First-principles data

crystal, space group, case, theory, remark, result
rhombohedral ordered In0.25Ga0.75P0.75Sb0.25, R3m, -, PBEsol, -, lowest zone-center optical phonon frequency (negative if imaginary) 42.05 cm-1
monoclinic VTaGe4, C2/m, under 20 GPa pressure, HSE06, without LO-TO splitting, highest Γ-point phonon frequency 314 cm-1
rhombohedral ordered ZnHf0.5Ti0.5O3, R3, -, HSE06, -, V/N 11 Å^3/atom
tetragonal GaAl2As2Bi, I-4m2, constrained to the GaAl2As2Sb lattice, M06, -, theoretical lowest direct bandgap 1.596 eV